Calculated properties

amorphous HfO2 with 6.7 OH per nm², reaction [C5H13O2Si]* + Ru(tmm)(CO)3 → [C5H13O2Si]Ru(tmm)(CO)2* + CO (Ru(tmm)(CO)3 = tricarbonyl(trimethylenemethane)ruthenium) at a full inhibitor layer of trimethoxy(propyl)silane (bound by Si(nPr)(OMe)3 + H* → SiC5H13O2* + CH4O; 2.5 per nm²), 1.19 nm² cell
functional: r2SCAN+rVV10
remark: one patch of a glass that a learned potential made
Ru–O distance between the reacting atoms in the transition state: 2.74 Å
Ru–C distance between the reacting atoms in the transition state: 2.77 Å

reaction 13/3 Al(CH3)3(g) + TiF4(g) → Al3Ti(s) + 4/3 AlF3(g) + 13/2 C2H6(g)
functional: rev-vdW-DF2
remark: this method missed its lab check, putting depositions too far uphill
E_elec(products) − E_elec(reactants): -4.94 eV
thermodynamic driving force as ΔG of reaction at 200 °C, each gas at 1 bar: -4.42 eV
thermodynamic driving force as ΔG of reaction at 300 °C, each gas at 1 bar: -4.41 eV
thermodynamic driving force as ΔG of reaction at 400 °C, each gas at 1 bar: -4.38 eV

cubic Y2O3, N dopant on an O site
functional: r2SCAN with HSE06 band edges
remark: the host's gap may be too narrow; this method missed its lab check
E(3+/2+) - E_VBM: 1.12 eV
E_CBM - E(3+/2+): 4.53 eV
E(2+/0) - E_VBM: 1.60 eV
E_CBM - E(2+/0): 4.05 eV
E(0/1-) - E_VBM: 2.46 eV
E_CBM - E(0/1-): 3.20 eV

Ga2O3 (amorphous), Ga atom (bonded to 4 O; 3.81 Å from the defect) at an O vacancy holding one H (charge +1; as H on metal; the missing O was bonded to 3 Ga; nearest metals Ga at 1.8 Å, Ga at 1.8 Å, Ga at 2.6 Å, Ga at 3.1 Å and Ga at 3.4 Å)
functional: HSE06 on r2SCAN geometries
remark: such values missed their lab check; a learned potential made the glass
⁷¹Ga NMR quadrupolar coupling parameter C_Q: -14.7 MHz